First-principles data

With DFT (PBEsol), we obtain for NbPd2 (space group Immm) (axes a < b < c) a cell length a of 2.804 Å, a lattice constant b of 3.911 Å and a unit-cell parameter c of 8.348 Å.
Calculations on a 6-atom nickel cluster on oxygen-covered Ru(0001) (1/4 monolayer, hcp hollows, 2×2) (most stable 3D or vertical isomer) with r²SCAN+rVV10 (remark: the program warned about an electronic state; the slab's magnetism may be an artefact) yield a shortest Ni-Ni bond length in the cluster of 2.22 Å, a shortest bond length to surface O of 1.91 Å, a Q_Bader of the cluster of 0.94 e, a Σm_Hirshfeld over the cluster atoms (spin only) of 4.7 Bohr magnetons and an energy to detach the cluster from the support with its shape held frozen (positive if bound) of 10.82 eV.
With RPBE//rev-vdW-DF2, we obtain for the reaction Mo(CH2CHCH)* → Mo* + CH2CHCH* on Mo(110) (remark: this method puts whole depositions too far uphill) a reaction energy for separately adsorbed reactants and products of -0.30 eV.
With hybrid DFT (HSE06), we obtain for two adjacent Se vacancies on the same face of suspended single-layer 1T-SnSe2 (remark: depends on the cell's size; such values missed their lab check) a charge-state transition level (1+/0) referenced to the VBM of 1.01 eV, a charge-state transition level (1+/0) under the CBM of 0.52 eV and a (+1/0) charge transition level relative to the vacuum level of -5.57 eV.
Calculations on the Ruddlesden–Popper (RP) compound Sr5Ti4O13 ((001) film at -0.5% biaxial strain, space group Ccce, the ideal Ruddlesden-Popper cell's axes a ≤ b) with DFT-LDA (remark: the same calculation in PBEsol on the r2SCAN+rVV10 structure missed its lab check) yield a high-frequency dielectric constant along a of 5.90, a high-frequency dielectric constant along b of 5.90 and a c-axis electronic dielectric constant of 5.68.
Calculations on the dissociation of SOF2 into SF2 and O in the gas phase with CCSD(T)//ωB97X-D3(BJ) (remark: not checked against measurements) yield an energy required to break the bond at T = 0 K of 5.49 eV.
With scalar-relativistic r²SCAN, we obtain for an isolated pair of neutral S and Ge atoms (lowest electronic state found, the interaction energy over the bare nuclei's repulsion) (remark: not checked against measurements) a screening function of the repulsive pair potential at 0.2 Å of 0.262, a screening function of the repulsive pair potential at 0.25 Å of 0.203, a screening function of the repulsive pair potential at 0.3 Å of 0.157, a screening function of the repulsive pair potential at 0.35 Å of 0.124, a screening function of the repulsive pair potential at 0.4 Å of 0.100 and a screening function of the repulsive pair potential at 0.45 Å of 0.0824.
Calculations on (Ca, Nb)-codoped w-GaN with Ca on 4.17% and Nb on 2.08% of cation sites (cell relaxed to zero stress, single Ga45Ca2NbN48 SQS, lowest-energy polarization inversion path found with no imposed uniformity, 48 f.u.) with HSE06 on r²SCAN+rVV10 geometries yield a computed Eg (at the transition state) of 2.92 eV.
Calculations on the reaction Ga(CH3)3(g) + H* → Ga(CH3)2* + CH4(g) (exchange with a surface group; the two bonds swap partners) at a surface Si atom on Si(110):H (A_cell = 1.25 nm²) with HSE06-D3(BJ)//r²SCAN+rVV10 with a CCSD(T) cluster correction (remark: not checked against measurements) yield an adsorption energy prior to reaction (negative values indicate binding) of -0.47 eV, a reaction energy after byproduct desorption, relative to the separated reactants of -0.85 eV, an energy of reaction with all products still adsorbed, relative to the isolated reactants of -0.99 eV and an energy change on desorption of the product molecule (adsorbed → gas) of 0.14 eV.
With rev-vdW-DF2//r²SCAN+rVV10, we obtain for the reaction O(surface) + 1/2 S2(g) → S(surface) + 1/2 O2(g) on rearranged form of bare β-Ga2O3(010), after replacing 7.3 O per nm² by S (1.37 nm² cell) (remark: not checked against measurements; a rebuilt layer, which a real surface needn't reach) a mean energy change of the reaction on going from zero to this coverage of 0.87 eV.
With LAK on r²SCAN geometries, we obtain for an In atom (bonded to 4 O; to 5 O without the defect; 2.53 Å from the defect) at an O vacancy (charge +2; the missing O was bonded to 2 In and 2 Zn; nearest metals Zn at 1.6 Å, Zn at 1.9 Å, In at 2.5 Å, In at 2.6 Å and Ga at 3.0 Å) in amorphous InGaZnO4 (cooled at 270 K/ps) (remark: such values missed their lab check, which had only other elements; a learned potential made the glass; includes a lasting rearrangement of the glass) a quadrupole coupling constant C_Q of ¹¹⁵In of 233 MHz.
Calculations on the reaction Ni(tmeda)Cl2* + AlH2* → Ni(tmeda)Cl* + AlH2Cl* on Al/Ni-terminated NiAl(110) (tmeda: tetramethylethylenediamine) with harmonic transition-state theory on optB88-vdW//rev-vdW-DF2 (remark: the same calculation in rev-vdW-DF2 missed its lab check on barriers; the saddle is only one stage's, and another may be higher; DFT didn't follow the whole path) yield a log10 k_fwd (s⁻¹ per site, unit coverages) at 200 °C of 11.5, a log10 k_fwd (s⁻¹ per site, unit coverages) at 300 °C of 11.6, a log10 k_fwd (s⁻¹ per site, unit coverages) at 400 °C of 11.7 and a base-10 logarithm of the per-site reverse rate constant in s⁻¹ at 300 °C and unit coverages of 0.2.